Simulation summary

rhombohedral Fe2Sb3 (space group R-3c, No. 167), +0.75% biaxial strain in the (0001) plane | DFT (PBEsol) | density of states within about 0.2 eV of the Fermi level: 0.754 states/eV per atom | spin polarisation near the Fermi level: -25.51 % | largest spin moment on one atom: 0.528 μB | magnetocrystalline anisotropy (positive for an easy axis): 0.042 meV/atom | magnetocrystalline anisotropy per volume (positive for an easy axis): 0.358 MJ/m³ | orbital moment of the most magnetic element: 0.028 μB
hexagonal LuNiPb (space group P63mc, No. 186), at 4 GPa | DFT (PBEsol) | density of states within about 0.2 eV of the Fermi level: 0.657 states/eV per atom
trigonal TiPt2S5Se (space group P3m1, No. 156), -1% biaxial strain in the (0001) plane | DFT-LDA | density of states within about 0.2 eV of the Fermi level: 0.126 states/eV per atom
Ga3AsTe3 (space group R3m) | r2SCAN meta-GGA (remark: doubtful: it relaxed to a cell whose proportions differ from the given one's by over 8%) | density of states within about 0.2 eV of the Fermi level: 0.041 states/eV per atom
V5Se2 (space group I4/mmm) | TASK | density of states within about 0.2 eV of the Fermi level: 0.788 states/eV per atom
tetragonal Mg2HfPb (space group P4/mmm, No. 123), +4.5% shear strain between [100] and [001] | WC | density of states within about 0.2 eV of the Fermi level: 0.471 states/eV per atom | mean Fermi velocity: 5.822 10⁵ m/s
BaMg2Ag3 (space group P4/mmm) | r2SCAN meta-GGA (remark: doubtful) | density of states within about 0.2 eV of the Fermi level: 0.408 states/eV per atom
Ni4IrCu2 (space group C2/m) | DFT-LDA | density of states within about 0.2 eV of the Fermi level: 1.439 states/eV per atom
cubic HfIr7 (space group Fm-3m, No. 225) | WC | density of states within about 0.2 eV of the Fermi level: 0.747 states/eV per atom
trigonal Fe7Co2 (space group P-3m1, No. 164) | DFT-LDA | density of states within about 0.2 eV of the Fermi level: 0.888 states/eV per atom | spin polarisation near the Fermi level: 15.35 % | largest spin moment on one atom: 2.441 μB
hexagonal NbAl2 (space group P6422, No. 181), on the lattice of WAl2 | optB86b-vdW | density of states within about 0.2 eV of the Fermi level: 0.815 states/eV per atom
CsGeO (space group I4/mmm) | HSE06 hybrid DFT | density of states within about 0.2 eV of the Fermi level: 0.187 states/eV per atom